Task: estimate the LAK result for CdS₆Zn₅ (R3m) (-1% uniaxial strain along [0001]).
Answer: theoretical lowest direct band-gap energy E_dir 2.725 eV